Computed values

When an O atom (bonded to 4 In; 2.73 Å from the defect) at an O vacancy holding two H (charge +2; as one H on metal and a hydroxyl; the missing O was bonded to 1 In and 2 Zn; nearest metals Zn at 1.9 Å, In at 2.2 Å, Zn at 2.4 Å, In at 3.1 Å and Zn at 3.6 Å) in In-Ga-Zn oxide (amorphous, 2:1:3 metal atomic ratio) is calculated with r2SCAN (remark: such values missed their lab check; a learned potential made the glass), the quadrupole coupling C_Q of ¹⁷O is -2.59 MHz and the field-gradient asymmetry η is 0.23. We ran HSE06 on r2SCAN geometries on an O atom (bonded to 1 In, 1 Ga and 2 Zn at 1.90 to 2.22 Å) in a-InGaZnO<sub>4</sub> (low density, 5.53 g/cc) (quenched, defect-free, sample ID 4) (remark: such values missed their lab check; a learned potential made the glass) and found that its quadrupole coupling C_Q of ¹⁷O is 3.20 MHz. When an O atom (bonded to 1 In, 2 Ga and 1 Zn; 3.76 Å from the defect) at interstitial H (charge +1; as a hydroxyl; nearest metals In at 2.6 Å, In at 2.7 Å, Ga at 2.9 Å, In at 3.0 Å and Ga at 3.1 Å) in In-Ga-Zn oxide (amorphous, 3:1:2 metal atomic ratio) is calculated with LAK on r2SCAN geometries (remark: such values missed their lab check; a learned potential made the glass; the sign means little, as η is near 1), the quadrupole coupling C_Q of ¹⁷O is -2.95 MHz. When an O atom (bonded to 2 Ga and 1 Zn; 3.60 Å from the defect) at interstitial H (charge +1; as a hydroxyl; nearest metals Ga at 2.4 Å, Ga at 2.5 Å, Zn at 2.8 Å, Zn at 2.9 Å and Zn at 3.3 Å) in amorphous Ga-Zn oxide (Ga:Zn = 2:1) is calculated with r2SCAN (remark: such values missed their lab check; a learned potential made the glass; includes a lasting rearrangement of the glass), the quadrupole coupling C_Q of ¹⁷O is 3.99 MHz and the field-gradient asymmetry η is 0.58. We ran r2SCAN with semicore states on an O atom (bonded to 1 In, 1 Ga and 1 Zn at 1.79 to 2.03 Å) in amorphous In-Ga-Zn oxide (In:Ga:Zn = 4:2:3) (defect-free, quenched sample 6) (remark: such values missed their lab check; a learned potential made the glass) and found that its quadrupole coupling C_Q of ¹⁷O is 5.85 MHz. We ran r2SCAN on an O atom (bonded to 3 In and 1 Zn; 3.48 Å from the defect) at an O vacancy (charge +2; the missing O was bonded to 2 In and 2 Zn; nearest metals Zn at 2.1 Å, In at 2.3 Å, In at 2.5 Å, Zn at 3.0 Å and Zn at 3.1 Å) in non-crystalline In-Zn oxide of metal composition In:Zn = 1:1 (remark: such values missed their lab check; a learned potential made the glass; the sign means little, as η is near 1) and found that its quadrupole coupling C_Q of ¹⁷O is 1.70 MHz and its field-gradient asymmetry η is 0.97. We ran r2SCAN with semicore states on an O atom (bonded to 1 In, 1 Ga and 1 Zn at 1.80 to 2.15 Å) in amorphous In-Ga-Zn oxide (In:Ga:Zn = 2:2:1) (defect-free, quenched sample 7) (remark: such values missed their lab check; a learned potential made the glass; the sign means little, as η is near 1) and found that its quadrupole coupling C_Q of ¹⁷O is 4.77 MHz. When an O atom (bonded to 2 In and 2 Zn; 3.20 Å from the defect) at an O vacancy holding two H (charge +2; as one H on metal and a hydroxyl; the missing O was bonded to 2 In and 2 Zn; nearest metals In at 2.0 Å, Zn at 2.5 Å, In at 2.8 Å, Zn at 3.1 Å and Zn at 3.5 Å) in In-Ga-Zn oxide (amorphous, 1:1:2 metal atomic ratio) is calculated with r2SCAN (remark: such values missed their lab check; a learned potential made the glass; the sign means little, as η is near 1), the quadrupole coupling C_Q of ¹⁷O is -0.97 MHz and the field-gradient asymmetry η is 0.94.